Calculated properties

| formula | space group | case | lab value | functional | remark | result |
|---|---|---|---|---|---|---|
| Sc3InGa2N6 | #10 | - | - | DFT (PBEsol) | - | mean interatomic distance between indium and its 6 nearest neighbouring atoms 2.263 Å; mean interatomic distance between gallium and its 6 nearest neighbouring atoms 2.200 Å |
| Cu7Ni | #225 | - | - | DFT (PBEsol) | - | electronic density of states near the Fermi level (within about 0.4 eV) 0.367 states/eV per atom |
| tetragonal FeTe | #129 | - | - | DFT-LDA | - | magnetization M 0.97 μB/atom |
| YLuAl2O6 | #155 | - | - | MACE-MPA-0 (machine-learned potential) | - | highest Gamma-point phonon wavenumber of the calculated cell 753.8 cm^-1 |
| (110)-oriented CsCl-type CsI surface | #221 | film 9.9 angstroms in thickness | - | DFT (PBE) | - | mean distance to the closest neighbouring atom 4.000 Å; height difference between the highest and lowest nuclei in the film 6.571 Å; minimum interatomic distance 3.970 Å |
| (010)-oriented TiNiGe surface | #62 | film 7.5 angstroms in thickness | - | DFT (PBE) | - | work function φ 4.40 eV |
| Cd2HgTe3 | #156 | - | - | DFT (PBEsol) | - | a 4.600 Å; c 11.25 Å |
| CrSi | P213 | (001) surface, 4.5 Å film | CrSi (P213): work function = 3.47 eV (298 K) | DFT-LDA | - | work function φ 4.78 eV |
| (001)-oriented B20 MnSi surface | - | film 4.5 angstroms in thickness | - | DFT (PBEsol) | - | magnetization M 1.06 μB/atom |
| SnSSe | P3m1 | neutral Se-on-Sn antisite (site 1 of 2), 24-atom cell | - | PBE+D3(BJ) | - | average displacement of first-nearest-neighbor atoms away from the defect site -0.020 Å; largest displacement magnitude among host-lattice atoms 0.038 Å |
| In | - | (100) surface slab, ~8 Å thick | - | DFT (PBEsol) | - | computed bandgap 0.00 eV |
| CdCr2Se4 | #141 | - | CdCr2Se4 (spinel): band gap = 1.3 eV (direct) | PBE0 | - | computed maximum gap around the Fermi energy 1.866 eV; computed ε(lowest unoccupied) − ε(highest occupied) 1.866 eV; largest local magnetic moment (spin contribution) 3.233 μ_B |
| ordered HgTe0.25Se0.75 | #215 | - | - | DFT (PBE) | doubtful | Voigt–Reuss–Hill shear modulus 11.35 GPa; Hill-averaged Young's modulus 31.12 GPa; Poisson's ratio νH in the Hill approximation 0.370; longitudinal acoustic velocity (polycrystalline average) 2.708 km s⁻¹; aggregate shear-wave velocity VS 1.228 km s⁻¹; ΘD (elastic) 129.6 K |
| SnPbSi2Ge4 | #8 | - | - | optB86b-vdW | doubtful: it includes the strain energy of another functional's geometry | excess enthalpy over a mechanical mixture of Cm SnSiGe2 and Cm PbSiGe2 2.760 meV atom⁻¹ |
| InGaPAs | R3m | (11-20) surface, 4.1 Å film | - | DFT (PBE) | - | electron affinity χ 3.62 eV |
| Pd | - | (10-10) surface slab, around 9 angstroms thick, outermost palladium swapped out for nickel | - | DFT-LDA | - | work function φ 5.24 eV |
| (010)-oriented Al6As4SbP surface | #8 | film 12.3 angstroms in thickness | - | DFT (PBE) | - | ionization potential (IP) 5.18 eV |
| AsSbSTe2 | - | neutral S-on-As antisite in a sheet, under +1.5% of biaxial strain in its plane, 35-atom cell | - | PBE+D3(BJ) | doubtful | work function φ 5.82 eV |
| (110)-oriented zinc blende AlP surface | #216 | film 5.8 angstroms in thickness | - | r2SCAN meta-GGA | - | ionization potential (IP) 5.79 eV |
| (100)-oriented ordered TiSi0.5Ge0.5 surface | #31 | film 5.5 angstroms in thickness | - | DFT-LDA | - | work function φ 4.31 eV |
| Sc3Zr3FeTe2 | #38 | - | - | MACE-MPA-0 (machine-learned potential) | - | formation enthalpy -0.59 eV per atom |
| PdP2 | C2/c | - | density = 5.631 g/cm³ (monoclinic, single crystal, X-ray density, single-crystal X-ray diffraction) | DFT (PBEsol) | - | a 6.784 Å; unit cell dimension b 5.854 Å; c 5.863 Å; density ρ 5.665 g/cc; mean distance to the closest neighbouring atom 2.254 Å; lattice angle β of the conventional cell 122.0 ° |
| CrPS4 | #12 | freestanding sheet, 1L | - | HSE06 hybrid DFT | - | ionization potential (IP) 6.62 eV |
| α-SnO | - | freestanding sheet, 2-layer | - | PBE+D3(BJ) | - | cleavage energy Ecl 0.57 J m⁻² |